* GeSSe, 2D sheet: DFT-LDA mean distance to the nearest neighbour 2.424 Å, height between the outermost atoms 3.028 Å, lattice constant a 3.462 Å, lattice constant b 5.958 Å, mean distance from the Ge site to its 6 nearest neighbours 2.461 Å
* InGa₂Al₃N₆ [No. 156], -3% axial strain along [0001] at fixed cross-section: DFT (PBEsol) mean distance to the nearest neighbour 1.901 Å, shortest distance from Al to its first shell of neighbours 1.863 Å, longest distance from Al to its first shell of neighbours 1.919 Å
* Li₃Ga₂ [No. 166], lattice fixed to that of Li₃Al₂: DFT (r2SCAN) mean distance to the nearest neighbour 2.721 Å, mean distance from the Ga site to its 14 nearest neighbours 2.928 Å
* Hf₂ZrS₆ [No. 148], ε_biax = +2.25% in the (0001) plane, all other strains zero: PBE+D3(BJ) mean distance to the nearest neighbour 2.556 Å, shortest distance from Hf to its first shell of neighbours 2.553 Å, longest distance from Hf to its first shell of neighbours 2.554 Å
* InAs [C2/m], on the lattice of InSb: DFT (PBE) mean distance to the nearest neighbour 3.292 Å, mean distance from the As site to its 14 nearest neighbours 3.530 Å
* delafossite AgInO2 [R-3m], -3.6% biaxial strain in the (10-10) plane, other dimensions held: DFT (PBEsol) mean distance to the nearest neighbour 2.023 Å, shortest distance from In to its first shell of neighbours 2.122 Å, longest distance from In to its first shell of neighbours 2.142 Å
* Cu₂TlTe₂ [No. 139], ε_biax = +1% in the (001) plane, all other strains zero: DFT (PBE) mean distance to the nearest neighbour 2.845 Å, shortest distance from Te to its first shell of neighbours 2.645 Å, longest distance from Te to its first shell of neighbours 2.645 Å
* TiHfNbN₃ [No. 156], lattice fixed to that of TiTaNbN₃: DFT (r2SCAN) mean distance to the nearest neighbour 2.154 Å, mean distance from the Hf site to its 6 nearest neighbours 2.191 Å
* GeSi₅ [No. 44], +3% axial strain along [001] at fixed cross-section: DFT (PBEsol) mean distance to the nearest neighbour 2.385 Å, shortest distance from Ge to its first shell of neighbours 2.421 Å, longest distance from Ge to its first shell of neighbours 2.433 Å
* Mg2Zn3O5 [Cm], +1.5% uniaxial strain along [100], other dimensions held: DFT-LDA mean distance to the nearest neighbour 1.957 Å, shortest distance from Zn to its first shell of neighbours 1.958 Å, longest distance from Zn to its first shell of neighbours 1.970 Å
* Ru₂FeBi [No. 225]: DFT (PBE) (remark: doubtful) mean distance to the nearest neighbour 2.753 Å, lattice constant a 6.358 Å, mean distance from the Bi site to its 8 nearest neighbours 2.753 Å
* NiCu7 [Fm-3m], +2% biaxial strain in the (001) plane, other dimensions held: DFT (PBEsol) mean distance to the nearest neighbour 2.536 Å, shortest distance from Cu to its first shell of neighbours 2.536 Å, longest distance from Cu to its first shell of neighbours 2.561 Å